Within r2SCAN meta-GGA, an In atom (bonded to 6 O; to 5 O without the defect; 3.61 Å from the defect) at an O vacancy (charge +2; the missing O was bonded to 1 In, 1 Ga and 1 Zn; nearest metals Zn at 1.8 Å, Ga at 2.0 Å, In at 2.6 Å, In at 3.3 Å and In at 3.4 Å) in amorphous In-Ga-Zn oxide (In:Ga:Zn = 3:1:2) (remark: not checked against measurements; a learned potential made the glass; the structure isn't a minimum in HSE06; without the cell's charged background, about 0.2 eV higher per unit of positive charge; with the core hole its sign may differ) is found to have an initial-state indium 1s core-electron binding energy minus its mean value in the film without defects of 0.15 eV and an initial-state In 1s core-level binding energy shift relative to the same atom in the defect-free structure of -0.08 eV.

Within r2SCAN meta-GGA, an In atom (bonded to 5 O; 3.42 Å from the defect) at interstitial H (charge -1; as a hydroxyl; nearest metals Zn at 2.3 Å, Zn at 2.5 Å, In at 2.8 Å, Zn at 3.3 Å and In at 3.3 Å) in non-crystalline In-Zn oxide of metal composition In:Zn = 1:1 (remark: not checked against measurements; a learned potential made the glass; it may ionize in a larger cell; metals trap two of the electrons, and in HSE06 such forms are almost never as stable as charge +1; without the cell's charged background, about 0.2 eV higher per unit of positive charge; with the core hole its sign may differ) is found to have an initial-state indium 1s core-electron binding energy minus its mean value in the film without defects of -0.07 eV and an initial-state In 1s core-level binding energy shift relative to the same atom in the defect-free structure of -0.41 eV.

An In atom (bonded to 5 O and 1 H; to 6 O without the defect; 2.23 Å from the defect) at an O vacancy holding two H (charge +2; as one H on metal and a hydroxyl; the missing O was bonded to 3 In and 1 Ga; nearest metals In at 2.1 Å, In at 2.2 Å, Ga at 2.4 Å, In at 2.4 Å and Ga at 3.7 Å) in amorphous In-Ga-Zn oxide (In:Ga:Zn = 3:2:1) was studied in r2SCAN meta-GGA (remark: not checked against measurements; a learned potential made the glass; without the cell's charged background, about 0.2 eV higher per unit of positive charge; with the core hole its sign may differ), where its initial-state indium 1s core-electron binding energy minus its mean value in the film without defects equals -0.17 eV and its initial-state In 1s core-level binding energy shift relative to the same atom in the defect-free structure equals 0.51 eV.

An In atom (with a share of the trapped electrons; neighbours O at 2.05, 2.13 and 2.23 Å; nearest metal In at 3.00 Å; 4.37 Å from the defect) at interstitial H (charge -1; as a hydroxyl; nearest metals In at 2.3 Å, In at 2.6 Å, In at 2.7 Å, In at 2.9 Å and In at 3.0 Å) in amorphous form of In2O3 was studied in r2SCAN meta-GGA (remark: not checked against measurements; a learned potential made the glass; metals trap two of the electrons, and in HSE06 such forms are almost never as stable as charge +1; includes a lasting rearrangement of the glass; without the cell's charged background, about 0.2 eV higher per unit of positive charge; with the core hole its sign may differ), where its initial-state indium 1s core-electron binding energy minus its mean value in the film without defects equals 0.78 eV and its initial-state In 1s core-level binding energy shift relative to the same atom in the defect-free structure equals 0.29 eV.